First-principles data

Ba<sub>3</sub>SnTeS<sub>4</sub> (Cmcm), tellurium vacancy (V<sub>Te</sub>), defect formation energy minimized over growth conditions / r²SCAN+rVV10 with HSE06 band edges (remark: further charges may be stable) / E<sub>f</sub>(q = +2, E<sub>F</sub> = E<sub>VBM</sub>): -0.53 eV / E<sub>f</sub>(q = 0, E<sub>F</sub> = E<sub>VBM</sub>): 0.90 eV